Simulation summary

formula & space group & system & functional & result \\
\hline
Al$_7$BN$_8$ & Cm, No. 8 & Ca$_\text{B}$, ordered phase of the alloy & DD-RSH-CAM & minimum Ca–N interatomic distance in charge state +1 2.21 Å; Δr(Ca) from the lattice site, q = +1 0.18 Å; minimum Ca–N interatomic distance in charge state 0 2.23 Å; Δr(Ca) from the lattice site, q = 0 0.15 Å; minimum Ca–N interatomic distance in charge state -1 2.24 Å; Δr(Ca) from the lattice site, q = -1 0.18 Å \\
Si$_2$CN$_4$ & Aea2, No. 41 & Ca$_\text{Si}$ & HSE & minimum Ca–N interatomic distance in charge state +4 2.42 Å; Δr(Ca) from the lattice site, q = +4 3.58 Å; minimum Ca–N interatomic distance in charge state +1 2.33 Å; Δr(Ca) from the lattice site, q = +1 1.84 Å; minimum Ca–N interatomic distance in charge state 0 2.26 Å; Δr(Ca) from the lattice site, q = 0 1.19 Å \\